Simulation summary

Formula; Symmetry; Case; Functional; Remark; Result
m-ZrO2; -; (Nb_Zr + O_i) complex, q = -1; r2SCAN; such values missed their lab check; "initial-state O 1s binding-energy shift from the perfect crystal (one atom 3.5 Å from the defect's centre, the higher in value of 2 sorts there) -0.08 eV; initial-state O 1s binding-energy shift from the perfect crystal (mean over 2 atoms 4.1 Å from the defect's centre) -0.29 eV; initial-state O 1s binding-energy shift from the perfect crystal (one atom 4.9 Å from the defect's centre) -0.25 eV; initial-state O 1s binding-energy shift from the perfect crystal (one atom 5.0 Å from the defect's centre) -0.37 eV"
ordered Hf0.5Zr0.5O2; Pc; (Ga_Hf + N_O) complex, polar orthorhombic phase, alternating Hf/Zr (001) layers, charge state +2, O site coordinated by 2 Hf (2.12–2.24 Å) and 2 Zr (2.15–2.26 Å); r2SCAN; such values missed their lab check; "initial-state O 1s binding-energy shift from the perfect crystal (mean over 2 atoms 2.0 Å from the defect's centre) 2.20 eV; initial-state O 1s binding-energy shift from the perfect crystal (one atom 2.2 Å from the defect's centre) 0.46 eV; initial-state O 1s binding-energy shift from the perfect crystal (one atom 2.6 Å from the defect's centre) 0.28 eV; initial-state O 1s binding-energy shift from the perfect crystal (one atom 2.7 Å from the defect's centre) 0.40 eV; initial-state O 1s binding-energy shift from the perfect crystal (one atom 2.8 Å from the defect's centre) 0.48 eV; initial-state O 1s binding-energy shift from the perfect crystal (one atom 3.0 Å from the defect's centre) 0.30 eV"
monoclinic HfO2; P21/c; (S_O + Li_i) complex, charge state +1, at the O site coordinated by 3 Hf at 2.04–2.14 Å; r2SCAN; such values missed their lab check; "initial-state O 1s binding-energy shift from the perfect crystal (one atom 3.1 Å from the defect's centre, the higher in value of 2 sorts there) 0.39 eV; initial-state O 1s binding-energy shift from the perfect crystal (one atom 3.2 Å from the defect's centre) 0.17 eV; initial-state O 1s binding-energy shift from the perfect crystal (one atom 3.9 Å from the defect's centre, the lower in value of 2 sorts there) 0.08 eV; initial-state O 1s binding-energy shift from the perfect crystal (one atom 3.9 Å from the defect's centre, the higher in value of 2 sorts there) 0.19 eV; initial-state O 1s binding-energy shift from the perfect crystal (one atom 4.0 Å from the defect's centre) 0.55 eV"
alpha-Al2O3; -; (C_O + Ca_Al) complex, q = +1; r2SCAN; such values missed their lab check; "initial-state O 1s binding-energy shift from the perfect crystal (one atom 2.2 Å from the defect's centre) 1.49 eV; initial-state O 1s binding-energy shift from the perfect crystal (one atom 2.5 Å from the defect's centre) 0.03 eV; initial-state O 1s binding-energy shift from the perfect crystal (one atom 2.6 Å from the defect's centre) 1.56 eV; initial-state O 1s binding-energy shift from the perfect crystal (one atom 2.7 Å from the defect's centre, the lower in value of 2 sorts there) -0.43 eV; initial-state O 1s binding-energy shift from the perfect crystal (one atom 2.7 Å from the defect's centre, the higher in value of 2 sorts there) 0.94 eV; initial-state O 1s binding-energy shift from the perfect crystal (one atom 2.8 Å from the defect's centre) -0.25 eV"
hexagonal La2O3; P-3m1; Hf on La's site next to Y on La's site, charge +1, on the O site with 4 La at 2.37 to 2.45 Å; r2SCAN; such values missed their lab check; "initial-state O 1s binding-energy shift from the perfect crystal (mean over 2 atoms 5.4 Å from the defect's centre) 0.00 eV; initial-state O 1s binding-energy shift from the perfect crystal (one atom 6.4 Å from the defect's centre) -0.08 eV"
beta-Ga2O3; C2/m; Zn on Ga's site next to a vacancy of O, charge +1, on the O site with 3 Ga at 1.84 to 1.94 Å and the Ga site with 4 O at 1.84 to 1.87 Å; r2SCAN; such values missed their lab check; "initial-state O 1s binding-energy shift from the perfect crystal (one atom 3.7 Å from the defect's centre) 0.55 eV; initial-state O 1s binding-energy shift from the perfect crystal (one atom 3.8 Å from the defect's centre) 0.57 eV; initial-state O 1s binding-energy shift from the perfect crystal (one atom 3.9 Å from the defect's centre, the lower in value of 2 sorts there) 0.21 eV; initial-state O 1s binding-energy shift from the perfect crystal (one atom 3.9 Å from the defect's centre, the higher in value of 2 sorts there) 0.31 eV; initial-state O 1s binding-energy shift from the perfect crystal (one atom 4.0 Å from the defect's centre) 0.32 eV; initial-state O 1s binding-energy shift from the perfect crystal (mean over 2 atoms 4.9 Å from the defect's centre) 0.57 eV"
B1 MgO; -; Au_Mg defect, q = +3; r2SCAN; such values missed their lab check; initial-state O 1s binding-energy shift from the perfect crystal (mean over 6 atoms 2.0 Å from the defect's centre) 3.28 eV
rutile TiO2; P42/mnm; (Ga_Ti + Mg_Ti) complex, q = -3; r2SCAN; such values missed their lab check; "initial-state O 1s binding-energy shift from the perfect crystal (mean over 2 atoms 1.3 Å from the defect's centre) -0.50 eV; initial-state O 1s binding-energy shift from the perfect crystal (mean over 2 atoms 2.5 Å from the defect's centre, the lower in value of 2 sorts there) -0.16 eV; initial-state O 1s binding-energy shift from the perfect crystal (mean over 2 atoms 2.5 Å from the defect's centre, the higher in value of 2 sorts there) 0.00 eV; initial-state O 1s binding-energy shift from the perfect crystal (mean over 2 atoms 3.2 Å from the defect's centre) -0.14 eV; initial-state O 1s binding-energy shift from the perfect crystal (mean over 2 atoms 3.3 Å from the defect's centre) -0.31 eV"